First-principles data

compound	space group	functional	result
K2PmTbSe4	P2/m	r²SCAN+rVV10	energy separation ΔE to the next valence band 0.00 eV
NaGaGe2O6	C2/c	r2SCAN	44 component of the elastic stiffness tensor in Voigt notation 67.4 GPa; 55 component of the elastic stiffness tensor in Voigt notation 35.0 GPa; 66 component of the elastic stiffness tensor in Voigt notation 53.6 GPa; 15 component of the elastic stiffness tensor in Voigt notation 30.6 GPa; 25 component of the elastic stiffness tensor in Voigt notation 21.5 GPa; 35 component of the elastic stiffness tensor in Voigt notation 12.3 GPa